Crystal; Space group; Case; Method; Remark; Energy of formation [eV]
rhombohedral ordered Hf0.6Zr0.4N; R-3m; neutral Hf-site vacancy (site 1 of 2), 40-atom cell, from the pure elements; r2SCAN meta-GGA; doubtful; 2.5
tetragonal Ba4In2S5Te2; P4/mbm; neutral In-site vacancy, 26-atom cell, from the pure elements; DFT-LDA; doubtful: it includes the strain energy of another functional's geometry; 4.8
NaLiTa2O4; P-3m1; neutral Na-on-Ta antisite, under -0.8% of biaxial strain in the (0001) plane, 32-atom cell, from the pure elements; DFT (PBE); -; 2.8
GaAl2PAs2; Pm; neutral H interstitial, 24-atom cell, from the pure elements; vdW-DF; doubtful: it includes the strain energy of another functional's geometry; 2.0
orthorhombic ordered In0.2Ga0.8P; Imm2; neutral P-site vacancy (next to 2 Ga and 2 In), 30-atom cell, from the pure elements; DFT (PBE); -; 2.5
Bi3SbTe6; -; neutral Te-on-Bi antisite defect (site 1 of 3) in a sheet, 20-atom cell, from the pure elements; DFT (PBEsol); -; 1.2
orthorhombic Ni3AgCu2Sn2; Cmmm; neutral Sn-site vacancy (site 1 of 2), 32-atom cell, from the pure elements; r2SCAN meta-GGA; -; 1.9
rutile-type nickel(II) fluoride; -; neutral F interstitial, 24-atom cell, Ni-rich; DFT (PBE); doubtful; 3.4
tetragonal RbKMg2F6; P4/mmm; neutral K-on-Mg antisite defect, 30-atom cell, from the pure elements; SevenNet-0 (machine-learned potential); -; 6.3
NiAl3; Cmmm; neutral Al vacancy (next to 8 Al and 4 Ni), 48-atom cell, Ni-rich; DFT (PBEsol); -; 0.4
tetragonal ordered Si0.5Ge0.25Sn0.25; P-4m2; neutral Li interstitial defect, 32-atom cell, from the pure elements; SevenNet-l3i5 (machine-learned potential); -; -0.2
rhombohedral ordered Sn1.5Ge1.5N4; R3; neutral Ge interstitial, 28-atom cell, from the pure elements; DFT (PBEsol); -; 2.8
monoclinic Ga5PAs2Sb2; Cm; neutral As-on-Sb antisite defect (site 1 of 2), 30-atom cell, from the pure elements; MACE-MPA-0+D3(BJ) (machine-learned potential); -; -0.6
HfNb2VC4; R3m; neutral V vacancy, 32-atom cell, from the pure elements; DFT (PBE); -; 5.4
rhombohedral CaHfAs2; R-3m; neutral Hf-site vacancy, under -0.5% of biaxial strain in the (0001) plane ({111} on the underlying cubic axes), 28-atom cell, from the pure elements; DFT (PBEsol); -; 5.5
trigonal Au3Mg2; P-3m1; neutral Au-on-Mg antisite defect, 30-atom cell, Mg-rich; r2SCAN meta-GGA; -; 1.7
Mo2SSeTe2; P3m1; neutral S-on-Se antisite, 24-atom cell, from the pure elements; PET-OMat-S (machine-learned potential); doubtful: it includes the strain energy of another functional's geometry; -0.3
tetragonal lead(II) oxide; -; neutral Pb-site vacancy, 32-atom cell, O-rich; rev-vdW-DF2; -; 1.7
monoclinic Si13C3; Pm; neutral Si interstitial, 32-atom cell, Si-rich; DFT (PBE); -; 2.9
cubic Ag2Cu3Se4; P-43m; neutral Cu-on-Ag antisite defect (site 2 of 2), 36-atom cell, from the pure elements; PET-OMat-S (machine-learned potential); -; -0.5
GeSi2; Pm; neutral Ge vacancy (site 4 of 4), 24-atom cell, Si-rich; DFT-LDA; doubtful: it includes the strain energy of another functional's geometry; 3.3
NaPt3B; P6/mmm; neutral B vacancy, 30-atom cell, from the pure elements; PET-OMAD-S (machine-learned potential); -; 2.2
orthorhombic Ba3HfTi2O9; Cmm2; neutral O-site vacancy (next to 1 Hf and 1 Ti), 30-atom cell, from the pure elements; SevenNet-l3i5 (machine-learned potential); -; 5.8
monoclinic Si5C3Ge2; Cm; neutral Ge-on-Si antisite defect (site 1 of 5), 30-atom cell, from the pure elements; DFT (PBEsol); doubtful: it includes the strain energy of another functional's geometry; 0.6
CdZnIn4O8; F-43m; neutral Cd interstitial, 28-atom cell, from the pure elements; MACE-MPA-0+D3(BJ) (machine-learned potential); -; 2.6
monoclinic LiNaAg2O2; C2/c; neutral Na-on-Li antisite defect, 24-atom cell, from the pure elements; r2SCAN meta-GGA; doubtful: it includes the strain energy of another functional's geometry; 0.5
SrCaSTe; R3m; neutral S vacancy, 28-atom cell, from the pure elements; MACE-MPA-0+D3(BJ) (machine-learned potential); -; 5.2
Sc2O3; R-3c; neutral Sc interstitial, 40-atom cell, O-rich; DFT-LDA; doubtful: it includes the strain energy of another functional's geometry; 11.0
rhombohedral ordered Mg0.5Zn0.5O; R-3m; neutral O-site vacancy, 28-atom cell, from the pure elements; r2SCAN meta-GGA; -; 5.7
La2Ni2In; P4/mbm; neutral Ni vacancy, 30-atom cell, from the pure elements; MACE-MPA-0 (machine-learned potential); -; 0.5
K2WO4; C2/m; neutral O vacancy (site 1 of 3), 28-atom cell, from the pure elements; r2SCAN+D3(BJ); doubtful: it includes the strain energy of another functional's geometry; 5.1
trigonal TiPtSe4; P-3m1; neutral Se-site vacancy (next to 3 Ti), 24-atom cell, from the pure elements; PBE+D3(BJ); -; 2.9